First-principles data

amorphous InGaZnO4 of low density (5.53 g/cm³), In atom (with a share of the trapped electrons; neighbours O at 2.13, 2.23 and 2.30 Å; nearest metal Zn at 2.82 Å; 4.48 Å from the defect) at interstitial H (charge -1; as a hydroxyl; nearest metals Zn at 2.3 Å, Zn at 2.4 Å, Ga at 3.0 Å, In at 3.0 Å and Zn at 3.0 Å) / r2SCAN (remark: a learned potential made the glass; metals trap two of the electrons, and in HSE06 such forms are almost never as stable as charge +1; includes a lasting rearrangement of the glass) / Δn_s in the atomic sphere relative to the same atom without the defect: 0.22